crystal & case & functional & remark & result \\
\hline
a-SiO$_2$ with an OH site density of 4.1 sites/nm² & MoCl5 adsorbed on a full inhibitor layer of ethanol (bound by EtOH + OH* → C2H5O* + H2O; 3.4 per nm²), less one molecule per cell,, 1.45 nm² cell & transition-state theory on optB88-vdW//r²SCAN+rVV10 & not checked against measurements; one patch of a glass that a learned potential made; the slab has a lower form; with estimated vibrations & molecular desorption activation energy from the local Arrhenius slope at 400 °C 1.10 eV; log10 of the first-order rate constant for molecular desorption in s⁻¹ at 250 °C 6.9; log10 of the first-order rate constant for molecular desorption in s⁻¹ at 400 °C 9.3; log10 of the first-order rate constant for molecular desorption in s⁻¹ at 550 °C 10.8 \\
anatase TiO2 with 1 Pb for Ti and 1 O vacancy in 12 formula units & lowest arrangement found, stress-free, space group P1 & r²SCAN+rVV10 & not checked against measurements; the anatase cell is partly reconstructed & average Ti–ligand bond length 1.923 Å; effective number of neighbours coordinating titanium 5.4; average Pb–ligand bond length 2.317 Å; effective number of neighbours coordinating lead 3.8 \\